DFT results

DFT-r2SCAN predicts that orthorhombic Ca₄CuNi (Pmn2₁, no. 31) has a mean nearest-neighbour (NN) distance of copper for a coordination number of 2 of 2.415 Å.